Calculations on AsCuS2 [P3m1] with GGA-PBEsol yield an energy of formation of -0.17 eV/atom. Calculations on CsGe2I6Rb [Pm] with DFT-LDA yield an energy of formation of -1.11 eV/atom.